First-principles data

reaction HI* + O* → OH* + I* on Al-terminated Al₃Ti(110) / rev-vdW-DF2 / I-H separation at the saddle point for the dissociating bond 1.65 Å / H···O distance in the TS geometry (bond making) 2.32 Å / modulus of the imaginary harmonic frequency of the transition structure on a rigid slab 251 1/cm / net charge on the adsorbate at the saddle point (Bader partitioning) -1.69 e / zero-point energy correction to the forward activation energy -0.01 eV
reaction HI* → H* + I* on Sc/Si-terminated ScSi(010) (axes c < a < b) / rev-vdW-DF2 (remark: the saddle is mainly another motion than the bond's breaking) / I-H separation at the saddle point for the dissociating bond 1.76 Å / modulus of the imaginary harmonic frequency of the transition structure on a rigid slab 75 1/cm / net charge on the adsorbate at the saddle point (Bader partitioning) -0.32 e / zero-point energy correction to the forward activation energy -0.05 eV